DFT results

With r2SCAN+rVV10, we obtain for Ru(0001) grown on hexagonal GaN(10-10) (remark: this method failed a lab check: work of separation) a work of separation of 2.60 J m-2.
With r2SCAN+rVV10, we obtain for KBr(100) grown on Li2CN2(213), lattice match 2 a work of separation of 0.290 J m-2, a shortest distance across the interface of 2.61 angstrom and an interface dipole of -0.582 eV.